Simulation summary

Compound, System, Functional, "E_g (DMFT, paramagnetic) [eV]", Ratio of the DMFT effective mass to the band mass, Sommerfeld coefficient γ per formula unit from DMFT [mJ/(mol K²)], "Maximum persistent local moment μ_loc (one Cartesian component, paramagnetic DMFT) [μ_B]", Largest DMFT instantaneous local moment m_inst along the spin quantisation axis [μ_B]
AlC3Cr2Ti2 MAX phase, "double counting: fixed, bands: pbesol, kelvin: 600", "PBEsol+DMFT at 600 K with a fixed double counting, paramagnetic", 0.0, 1.61, 18.3, 0.67, 2.03